Simulation summary

Q: What does r2SCAN give for IrInGa [No. 189]?
A: The volume is 17.2 Å³/atom.